Calculated properties

La4MnOS6 (space group P63mc); r2SCAN and HSE06; electronic permittivity: 6.31; ionic permittivity: 15.6; refractive index: 2.51; birefringence: 0.023; reflectance below the gap: 0.185; electronic polarisability: 41.0 Å³ per formula unit
Sr2CaPN (space group P4/mmm); HSE06 hybrid DFT; electronic permittivity: 7.11; refractive index: 2.67; birefringence: 0.158; reflectance below the gap: 0.207; electronic polarisability: 19.3 Å³ per formula unit